Calculated properties

Calculations on the reaction SiCl4(g) → SiCl3* + Cl* (dissociative adsorption) at the two atoms of one dimer (bare Ge and bare Ge) on Ge(001)-(2×1) with all other surface sites capped by Cl (2.56 nm² supercell) with HSE06-D3(BJ)//r2SCAN+rVV10 with a ωB97M-V cluster correction (remark: r2SCAN+rVV10 missed its lab check on barriers) yield a transition-state energy relative to the adsorbed state of 1.07 eV, an energy of the transition state above the separated reactants of 0.32 eV, an energy barrier of the reverse step of 1.72 eV and an energetic span δE, max(E_j − E_i) with state j after state i of 1.07 eV. Calculations on a surface Al atom (bonded to 9 Al, and to B of the adsorbate; level with the adsorbate-free surface's top heavy atom; one of 2 alike) beside the adsorbed product of the step BCl3 → BCl2* + Cl* on pristine Al(111) (adsorbed at an areal density of 0.91/nm²) with r2SCAN+rVV10 (remark: the product may have lower forms) yield a min. Al-Al bond distance of 2.80 angstrom, a maximum Al–Al bond length of 2.94 angstrom and a d(Al–B_ads) of 2.23 angstrom. Calculations on the Ge-Nb pair (Ge_Zr–Nb_Zr) in m-O2Zr (defect charge of +1) with r2SCAN yield a Q_O (Bader, single atom at r = 1.0 Å from the defect centre) of -1.27 e, a Q_O (Bader, single atom at r = 1.7 Å from the defect centre) of -1.22 e, a Q_O (Bader, single atom at r = 2.3 Å from the defect centre) of -1.32 e, a Q_O (Bader, single atom at r = 2.5 Å from the defect centre) of -1.23 e, a Q_O (Bader, single atom at r = 2.6 Å from the defect centre) of -1.33 e and a Q_O (Bader, single atom at r = 2.9 Å from the defect centre) of -1.33 e. With RPBE//rev-vdW-DF2, we obtain for the reaction IrCl(CO)* → IrCl* + CO* on Al/Ir-terminated IrAl(110) precovered with 4.9 I per nm² (supercell area of 1.02 nm²) a transition-state energy relative to the adsorbed reactant of 1.83 eV, an activation barrier for the back reaction starting from separately adsorbed products of 1.99 eV and a ΔΔE_TS (covered − clean, each vs. gas phase) of 1.46 eV. With rev-vdW-DF2 with spin-orbit coupling, we obtain for an AbC–AccA-stacked antiparallel van der Waals heterobilayer of GaSe-type AlS on PtS2 (bottom-up stacking notation, uppercase anions, strained into a commensurate 1×1 cell) (remark: not checked against measurements) a theoretical E_g of 1.4 eV. Calculations on a shorted capacitor of polar (Pca21) Hf0.5Zr0.5O2 (001) on Ti-ended TiN(111) and under Pd(111) (8 cation planes thick, ordered alloy, rock-salt TiN and fcc Pd strained to fit the film, abrupt single-domain model, polarization counted from cubic fluorite) with r2SCAN+rVV10 (remark: not checked against measurements; the top electrode is strained by up to 5.4%; such voltages were far off in lab checks, mostly with the wrong sign) yield a built-in potential difference at zero D field (electron SBH, top minus bottom) of 1.83 V. With r2SCAN+rVV10, we obtain for the band of the bend of OH bonded to Si (mixed with the Si-O stretch of OH bonded to Si; motion of the slab's own bonds; 2 modes per cell) at the reacting site before the step O-H* + SiMe3(OEt) → O-SiMe2(OEt)* + CH4 on α-cristobalite SiO2(101) with 4.9 single silanols per nm² (1.6 nm² cell) (remark: such values missed their lab check in r2SCAN+rVV10) an intensity-weighted centroid of the harmonic frequencies of 982 cm-1. With r2SCAN on HSE06 geometries, we obtain for Ti-site Ni (Ni_Ti) in rutile O2Ti (P4_2/mnm, #136) (charge +2, spin 1, about Cs symmetry, nucleus: Ti with 6 O at 1.81 to 2.20 Å, 2.2 Å from the atom with the most spin) (remark: hardly checked against measurements for such a metal; a lower, rearranged state exists; the ground state is unsure; in a test radical the isotropic part was over 25% off the all-electron value) an A_iso(⁴⁷Ti) of 3.59 MHz and a ⁴⁷Ti anisotropic hyperfine coupling b (A∥ = a + 2b) of -0.04 MHz. Calculations on the As-As pair (As_Ge–As_Ge) in rutile GeO2 (charge +1, spin 1/2, about C2v symmetry, nucleus: Ge with 6 O at 1.85 to 1.92 Å, 2.87 Å from the atom with the most spin) with HSE06 (remark: this charge is never the stable one; the isotropic part lacks core polarization) yield an isotropic ⁷³Ge hyperfine constant of -22.3 MHz and an anisotropic ⁷³Ge hyperfine coupling constant b (A∥ = a + 2b) of -0.06 MHz. Calculations on Bi diffusion via vacancies in cubic NTi (Fm-3m, #225) (replacing titanium, with a titanium-site vacancy as its partner) with optB86b-vdW on r2SCAN geometries (remark: the same calculation in r2SCAN missed its lab check) yield an activation energy of diffusion at a fixed vacancy concentration of 3.13 eV. With DD-PBE0 on HSE06 geometries, we obtain for the Ge-vacancy pair (Ge_Al–V_N) in wurtzite AlN (P6_3mc, #186) (charge -1, spin 1/2, about Cs symmetry, nucleus: Al with 3 N at 1.92 to 1.96 Å, 2.77 Å from the atom with the most spin, mean of 2 alike) (remark: this charge is never the stable one; the isotropic part lacks core polarization) a ²⁷Al isotropic hyperfine coupling constant of 312 MHz and a ²⁷Al anisotropic hyperfine constant b (A∥ = a + 2b) of 17.9 MHz. Calculations on HF2⁻ attack on Ge(GeH3)(SiH3)2–H (molecular model of SiGe) in water with rupture of the Ge–H bond (3 more waters included explicitly, 1 mol dm⁻³ etchant, proceeds directly with no adduct) with ωB97M-V/SMD//B3LYP-D4 (remark: this method missed its lab check; the change with temperature is unreliable; ωB97M-V's barriers for Ge and SiGe are far above those from measured etch rates) yield a free energy of activation ΔG_act (80 °C, max. rise from reactants or any prior minimum) of 146.7 kJ mol⁻¹ and a log10 of the pseudo-first-order Eyring rate constant per bond in s⁻¹ at 80 °C and 1 mol/L etchant of -8.8. Calculations on the gas-phase abstraction Ir(acac)3 + CH3 → Ir(CH3C(O)CHC(CH2)O)(acac)2 + CH4 (acac: acetylacetonate) with PW6B95-D3(BJ)//ωB97X-D3(BJ) (remark: the same calculation in ωB97M-V missed its lab check on transition metals' reaction enthalpies) yield an enthalpy change of the reaction at 298 K of -53.2 kJ mol⁻¹. With r2SCAN+rVV10, we obtain for the etch step (*Si)3SiBr + H2O(g) → (*Si)3Si(OH) + HBr(g) (H2O replacing Br) on (111) surface of silicon with every outermost atom terminated by a single bromine atom (cell area 1.15 nm²) a change in the slab's outward dipole per simulation cell on going from the unreacted surface to the saddle point of -0.05 e Å, a Hirshfeld atomic charge q(Si) of the reacting atom at the TS of 0.15 e, a Hirshfeld atomic charge q(Br) of the reacting atom at the TS of -0.21 e, a Hirshfeld atomic charge q(O) of the reacting atom at the TS of -0.17 e, a Hirshfeld atomic charge q(H) of the reacting atom at the TS of 0.09 e and an outward dipole difference per cell, μ_final − μ_initial, between the surfaces after and before the step, with any gaseous product desorbed of 0.02 e Å. With HISS, we obtain for Al-site Ta (Ta_Al) in sapphire (Al2O3) (spin magnetic moments of 2 and 3 μB in charge states 0 and -1, respectively) a configuration-coordinate difference ΔQ between the q = 0 and q = -1 equilibrium geometries of 1.06 amu^½ Å and a max. atomic displacement, 0/-1 of 0.08 angstrom. Calculations on a free-standing (001) nanofilm (thickness 1.11 nm) of orthorhombic NiSi (Pnma, #62) (16 atomic layers thick, terminated on each side by Si 0.59 Å above the next Ni plane before relaxation, ordered top-side Cl adsorption at 5.9×10¹⁴ atoms/cm², [010] transport at 300 K, resolved by projection onto atom-centered spheres) with r2SCAN yield a fraction of the ballistic conductance carried by layer 12 from the top (Si) of 2.1 %, a fraction of the ballistic conductance carried by layer 13 from the top (Si) of 2.4 %, a fraction of the ballistic conductance carried by layer 14 from the top (Ni) of 9.6 %, a fraction of the ballistic conductance carried by layer 15 from the top (Ni) of 12.3 % and a fraction of the ballistic conductance carried by layer 16 from the top (Si) of 4.8 %.